r2SCAN+rVV10 predicts that the etch step (*Si)3CH + HCl(g) → (*Si)3CCl + H2(g) (HCl replacing H) on 4H-SiC(000-1), with one H on each top C atom (0.98 nm² cell) (remark: on the hexagonally stacked one of this polytype's two terraces; charges from the smooth valence density) has a Bader charge on the reacting C in the TS of -1.92 e and a Bader charge on the reacting Cl in the TS of -0.64 e. r2SCAN+rVV10 gives the reaction O-ZnMe* + H → O-Zn(CH2)* + H2 (hydrogen abstraction by a radical; following O-H* + ZnMe2 → O-ZnMe* + CH4; the grafted Zn is bonded to one O of the surface) on α-cristobalite SiO₂(101) surface with a single-silanol density of 4.9 nm⁻² (1.63 nm² cell) a Bader charge on the reacting C atom in the transition state of -0.42 e.